Simulation summary

O4STe (Ima2, orthorhombic) | HSE06 | volume: 15 Å^3/atom
ordered Cd0.25Hg0.25Zn0.5S (Cm, monoclinic), uniaxial strain ∥ [010]: +1.5%, transverse dimensions constant | GW (G0W0 from HSE06) | calculated smallest direct gap: 2.336 eV
ordered Sc0.2In0.8N (I4/m, tetragonal) | HSE06 | ΔEf: -0.2 eV/atom
Se2Te (C2/m, monoclinic) | LDA | volume: 31 Å^3/atom
Au3CaY2 (P4/mmm, tetragonal) | rev-vdW-DF2 | ΔEf: -0.9 eV/atom
F8SrY2 (C2/m, monoclinic) | SCAN (remark: doubtful: it includes the strain energy of another functional's geometry) | ΔEf: -4.4 eV/atom
F5S2Si (C2/m, monoclinic), at the lattice parameters of SiSe2F5 | r2SCAN | density of states within about 0.2 eV of the Fermi energy: 0.169 states/eV per atom
tetragonal PtS, uniaxial strain ∥ [100]: -1.5%, transverse dimensions constant | HSE06 | calculated smallest direct gap: 1.801 eV | strain energy: 2.932 meV atom⁻¹ | σ (uniaxial, tension positive): -3.396 GPa [experimental value: unstrained PtS (P42/mmc): optical gap 0.8 eV (298 K)]
CuLa2RuZn4 (Amm2, orthorhombic) | r2SCAN | crystal density: 7.535 g/cm³ | mean NN distance: 2.575 Å | unit-cell parameter a: 7.481 Å | b-axis length: 4.180 Å | unit cell dimension c: 9.923 Å | mean bond length between the Ru site and its 9 nearest neighbours: 2.751 Å
K2S2SbScTe2 (P2/m, monoclinic) | r2SCAN | crystal density: 3.914 g/cm³ | mean NN distance: 2.910 Å | unit-cell parameter a: 7.260 Å | b-axis length: 4.201 Å | unit cell dimension c: 8.250 Å | lattice angle β of the conventional cell: 107.9 deg
InAlPBi (Pmc21) | LDA | calculated E_gap: 0.0 eV
Sb2Si2TaV (P4mm, tetragonal) | r2SCAN | volume: 17 Å^3/atom
Hg2LiSe2Te2Tl (C2, monoclinic) | HSE06 | calculated smallest direct gap: 0.697 eV | harmonic mean of the directional hole effective masses: 0.168 m_e
SeTi2 (P6_3/mmc, hexagonal), (0001)-plane biaxial strain: -2.4% | PBEsol | density of states within about 0.2 eV of the Fermi energy: 0.526 states/eV per atom | strain energy: 12.74 meV atom⁻¹ | average in-plane stress (σxx + σyy)/2 (tensile > 0): -5.319 GPa
Ca2In2O5 (I-42m) | GW (G0W0 from r2SCAN) | calculated smallest direct gap: 3.038 eV
C2N3Ta4V (P3m1, trigonal) | rSCAN | ΔEf: -0.9 eV/atom